Compound & Space group & Case & Theory & Result \\
\hline
Yb-Pb compound YbPb3 & - & (111) surface slab, thickness of about 8 Å, with substitution of the outermost Pb by In & DFT-LDA & vacuum work function 3.89 eV \\
Mg-Ir-Cu-Al compound MgIrCuAl & F-43m & neutral Ir-on-Cu antisite, 32 atoms per supercell & DFT (PBEsol) & near-Fermi-level density of states (DOS, window half-width ≈ 0.4 eV) 0.374 states/eV per atom \\